{"formula": "pristine monoclinic HfO2(001)", "case": "Cl atom (in Cl4Ta; bonded to Ta, and to Hf of the surface; one of 2 alike) of reacted TaCl5 (split into Cl4Ta (on Hf and O) and Cl (on Hf)), coverage = 0.95/nm2", "xc": "HSE06 ΔSCF on r2SCAN+rVV10 geometries", "remark": "its lab check passed, but had no case like this; the surface is metastable, as it has a lower form; other products may be lower", "core-level Cl 2p3/2 binding energy (from the vacuum level of the adsorbate-free surface, calibrated to one measured line) [eV]": 204.69}
{"formula": "(100)-oriented Si0.5Ge0.5 with a bare surface (tilted dimers, p(2×2) superstructure)", "case": "Cl atom (bonded to Ta; Cl-Ta 2.25 Å) of intact adsorbed TaCl5, coverage = 0.82/nm2", "xc": "HSE06 ΔSCF on r2SCAN+rVV10 geometries", "remark": "its lab check passed, but had no case like this; one random arrangement of the alloy; partly dissociated, with a bond stretched by over 18%; less sure, as electrons probably drifted into a level that the hole pulls down", "core-level Cl 2p3/2 binding energy (from the vacuum level of the adsorbate-free surface, calibrated to one measured line) [eV]": 204.76}
{"formula": "uncovered (111) face of rhodium", "case": "Cl atom (bonded to 3 Rh of the surface) of the adsorbed product of the step SiCl4 → SiCl3* + Cl*, coverage = 1.01/nm2", "xc": "RPBE ΔSCF on r2SCAN+rVV10 geometries", "remark": "its lab check passed, but had no case like this; the product may have lower forms", "core-level Cl 2p3/2 binding energy (from the Fermi level, calibrated to one measured line) [eV]": 198.64}
{"formula": "amorphous Al2O3 surface at a coverage of 7.2 F atoms per nm²", "case": "Cl atom (bonded to Cl, and to Al of the surface) of intact adsorbed Cl2, coverage = 0.90/nm2", "xc": "r2SCAN ΔSCF on r2SCAN+rVV10 geometries", "remark": "its lab check passed, but had no case like this; one small patch, and a learned potential made the glass; the surface is metastable, as it has a lower form; less sure, as electrons probably drifted into a level that the hole pulls down", "core-level Cl 2p3/2 binding energy (from the vacuum level of the adsorbate-free surface, calibrated to one measured line) [eV]": 207.86}